LaCeSi2 (Pmc2_1) was studied in r2SCAN, where its maximum local magnetic moment equals 1.11 μ_B, its spontaneous magnetization equals 0.23 T, its absolute spin polarisation at the Fermi level equals 9 % and its energy advantage of parallel spin alignment over the best alternative arrangement equals 8 meV per magnetic atom. cesium hexafluorostannate (P-3m1) was studied in r²SCAN+rVV10, where its net magnetic moment μ equals 0.00 μB per atom. ScPt2Si (Cmcm) was studied in r²SCAN, from the Fermi surface, where its average unscreened plasma frequency equals 3.73 eV. Within r²SCAN+rVV10, KGaGe (P6_3/mmc) is found to have a K0 of 35 GPa. Within r²SCAN+rVV10, KSbS2 (C2/c) is found to have a net magnetic moment μ of 0.00 μB per atom. Within r2SCAN, Ba2ScSbO6 (Fm-3m) (remark: without LO-TO splitting) is found to have a highest optical phonon frequency at Γ of 748 cm-1. Within Slack's formula on r²SCAN+rVV10's elastic constants, K4BeBi2 (R-3m) is found to have a lattice thermal conductivity at room temperature from the Slack model of 0.3 W/m-K. Within r2SCAN, OsBi2 (I4/mcm) is found to have a density of 14.63 g/cm³, a signed distance to the hull of all other phases (positive above) of 614 meV atom⁻¹, a crystal binding energy relative to isolated atoms of 3.61 eV/atom and a total DOS at the Fermi energy of 0.39 per eV per atom.